{"compound": "AgPdPtSi", "space_group": "P4mm", "method": "DFT (r2SCAN)", "mass density [g/cm³]": 12.12, "mean NN distance [angstrom]": 2.603, "a-axis length [angstrom]": 2.902, "c [angstrom]": 7.117, "mean distance d_avg of the 12 nearest atoms from the Si site [angstrom]": 2.637}
{"compound": "CN₅Ta₆", "space_group": "R32", "method": "DFT (r2SCAN)", "mass density [g/cm³]": 14.86, "mean NN distance [angstrom]": 2.228, "a-axis length [angstrom]": 5.115, "c [angstrom]": 17.27, "mean distance d_avg of the 6 nearest atoms from the Ta site [angstrom]": 2.231}
{"compound": "ordered Sr₀.₅Ca₁.₅Pb₃Ga", "space_group": "R3m", "method": "DFT (r2SCAN)", "mass density [g/cm³]": 7.370, "mean NN distance [angstrom]": 3.169, "a-axis length [angstrom]": 6.609, "c [angstrom]": 28.42, "mean distance d_avg of the 6 nearest atoms from the Pb site [angstrom]": 3.217}
{"compound": "BaH₆NiZn", "space_group": "P6̄m2", "method": "DFT (r2SCAN)", "mass density [g/cm³]": 4.816, "mean NN distance [angstrom]": 1.763, "a-axis length [angstrom]": 4.570, "c [angstrom]": 5.099, "mean distance d_avg of the 2 nearest atoms from the H site [angstrom]": 1.703}
{"compound": "P₄Pd₄Zr₃", "space_group": "I4̄2m", "method": "DFT (r2SCAN)", "mass density [g/cm³]": 7.176, "mean NN distance [angstrom]": 2.497, "a-axis length [angstrom]": 5.749, "c [angstrom]": 11.53, "mean distance d_avg of the 4 nearest atoms from the P site [angstrom]": 2.500}
{"compound": "ordered SnTe₁.₂₅Se₀.₇₅", "space_group": "P3m1", "method": "rVV10", "mass density [g/cm³]": 6.163, "mean NN distance [angstrom]": 2.979, "a-axis length [angstrom]": 8.638, "c [angstrom]": 5.627, "mean interatomic distance between tellurium and its 3 nearest neighbouring atoms [angstrom]": 3.102}
{"compound": "AlNb₄W₃", "space_group": "Pmmm", "method": "DFT (r2SCAN)", "mass density [g/cm³]": 11.71, "mean NN distance [angstrom]": 2.774, "a-axis length [angstrom]": 3.277, "b [angstrom]": 4.508, "c [angstrom]": 9.122, "average distance from the Nb site to its first coordination shell [angstrom]": 2.952}
{"compound": "Ge₂W₃Zr", "space_group": "I4mm", "method": "DFT (r2SCAN)", "mass density [g/cm³]": 12.63, "mean NN distance [angstrom]": 2.684, "a-axis length [angstrom]": 3.938, "c [angstrom]": 13.36, "average distance from the W site to its first coordination shell [angstrom]": 2.743}